DFT results

[r2SCAN meta-GGA] zinc-blende AlP (F4̄3m), F interstitial defect, q = -1 (remark: rough, as an atom is too loosely held to be harmonic): minimum principal value of the onsite force-constant tensor Φii of the fluorine atom = 3.9 eV/Å², intermediate principal on-site spring constant k_mid of fluorine = 5.3 eV/Å², largest eigenvalue of the on-site force-constant matrix of F = 6.0 eV/Å²